Simulation summary

YAu2Al2 (P4/nmm) was studied in r2SCAN, where its closest Au–Al contact distance equals 2.46 Å and its closest Y–Al contact distance equals 3.29 Å.

SrCu2(SeO3)2Cl2 (P2_1) was studied in r2SCAN, where its closest Se–O contact distance equals 1.69 Å, its closest Cu–O contact distance equals 1.92 Å, its closest Cu–Cl contact distance equals 2.31 Å and its closest Sr–O contact distance equals 2.50 Å.

Na2NpGeO6 (P4_2/m) was studied in r2SCAN, where its closest Ge–O contact distance equals 1.76 Å, its closest Np–O contact distance equals 1.81 Å and its closest Na–O contact distance equals 2.13 Å.

La2Pt3ZnSi4 (P-4m2) was studied in r2SCAN, where its closest Pt–Si contact distance equals 2.44 Å, its closest Zn–Si contact distance equals 2.53 Å and its closest La–Si contact distance equals 3.24 Å.

Within r2SCAN+rVV10, RbNa2GaP2 (Ibam) is found to have a closest Ga–P contact distance of 2.43 Å, a closest Na–P contact distance of 2.77 Å and a smallest rubidium–rubidium separation d_min of 3.32 Å.

Within r2SCAN, RaHgF5 (Immm) is found to have a closest Hg–F contact distance of 2.05 Å and a closest Ra–F contact distance of 2.63 Å.

K2TlAuCl6 (P-1) was studied in r2SCAN+rVV10, where its closest Au–Cl contact distance equals 2.33 Å, its closest Tl–Cl contact distance equals 2.55 Å and its closest K–Cl contact distance equals 3.16 Å.

Within r2SCAN+U, LaNp4O12 (P-1) is found to have a closest Np–O contact distance of 1.89 Å and a closest La–O contact distance of 2.50 Å.

Ac3NpN4 (Pmn2_1) was studied in r2SCAN, where its closest Np–N contact distance equals 2.21 Å and its closest Ac–N contact distance equals 2.51 Å.

Ti2VTe6 (C2/m) was studied in r2SCAN+rVV10, where its closest Ti–Te contact distance equals 2.73 Å and its closest V–Te contact distance equals 2.74 Å.

Within r2SCAN, Co5CuGa4 (P4/mmm) is found to have a closest Co–Ga contact distance of 2.46 Å and a closest Co–Cu contact distance of 2.48 Å.

Sc8PTe3S3 (R-3m) was studied in r2SCAN, where its closest Sc–S contact distance equals 2.55 Å, its closest Sc–P contact distance equals 2.58 Å and its closest Sc–Te contact distance equals 2.93 Å.